DFT results

## tetragonal Mn2PtPd5 (No. 123)
AM05 results
energy of formation: -0.20 eV per atom

## monoclinic SnWS4 (No. 10)
DFT-r2SCAN results
remark: doubtful: it includes the strain energy of another functional's geometry
energy of formation: -0.47 eV per atom

## cubic NiTe2 (No. 205)
PET-OMat-S (machine-learned potential) results
remark: doubtful: it includes the strain energy of another functional's geometry
energy of formation: -0.18 eV per atom
observed: NiTe2 (P-3m1): formation enthalpy = -21 kcal/mol (298 K)

## orthorhombic Ga4S3Te3 (No. 71)
DFT-PBE results
energy of formation: -0.14 eV per atom

## monoclinic In4P3As (No. 8)
DFT-PBEsol results
energy of formation: -0.20 eV per atom

## hexagonal BiNbSe4 (No. 187)
TPSS results
remark: doubtful: it includes the strain energy of another functional's geometry
energy of formation: -0.37 eV per atom

## rhombohedral Ga2NSb (No. 160)
DFT-PBEsol results
energy of formation: 0.14 eV per atom

## orthorhombic BiVO4 (No. 65)
DFT-PBEsol results
energy of formation: -1.73 eV per atom

## rhombohedral InGa6P2Sb5 (No. 160)
SevenNet-l3i5 (machine-learned potential) results
energy of formation: -0.14 eV per atom

## triclinic SiO2 (No. 1)
PBE+D3(BJ) results
energy of formation: -2.69 eV per atom
observed: SiO2 (phase not stated): formation enthalpy = -910.9 kJ/mol (298 K)

## rhombohedral RbGeI3
MS2 results
remark: doubtful: it includes the strain energy of another functional's geometry
energy of formation: -0.94 eV per atom

## Rb2MgC2O6 (R-3m)
PW91 results
remark: doubtful: it includes the strain energy of another functional's geometry
energy of formation: -1.91 eV per atom